Q: What does DFT (PBEsol) give for LaNiAu2 (space group Cmcm)?
A: The elastic Debye temperature is 219.2 K.

Q: What does DFT (PBEsol) give for a Zn3CuPt(001) slab (space group #15) (film 6.5 angstroms in thickness)?
A: The density of states within about 0.2 eV of the Fermi level is 0.340 states/eV per atom.

Q: What does r2SCAN meta-GGA give for the point defect V_Au[0] in AuPdRhZr (space group #47) (32 atoms per supercell)?
A: The mean outward shift of the defect site's first shell of neighbours is -0.057 Å and the largest shift of a host atom is 0.109 Å.

Q: What does r2SCAN+rVV10 give for the point defect Ga_Pb in ZnPbSe2 (space group #186) (site fraction 1/8)?
A: The lattice constant a is 4.021 Å, the lattice constant c is 15.23 Å, the mean distance from the doped site to its 3 nearest neighbours is 2.483 Å and the change in volume per atom is -1.095 %.